[PBE+D3(BJ)] TaTe2 (R-3m), +3% uniaxial strain along [11-20]: c lattice constant = 20.45 Å, density = 9.155 g/cm3, mean NN distance = 2.787 Å, minimum first-shell distance around Te = 2.787 Å, distance from tellurium to the furthest atom in its first coordination sphere = 2.800 Å, strain averaged over the two transverse directions = -0.500 % [experiment: unstrained TaTe2 (rhombohedral, R-3m): density = 9.4 g/cm³]